orthorhombic MoBe2ZnN4 in Pmn21 / r²SCAN / net magnetization: 0.00 Bohr magnetons per atom
hexagonal HgZr5Sb3 in P63/mcm / r²SCAN / theoretical E_g: 0.00 eV